{"compound": "Si(001)/SiO2 interface", "system": "Si dangling bond (backed by three Si, a model of the Pb1 centre) with added Cl near the interface, Si side of interface 2, d = 0.7 Å", "method": "r2SCAN", "remark": "one site in one model; shallow levels aren't counted; a lower structure may be missing", "stable charge across the gap of Si [e]": 0.00}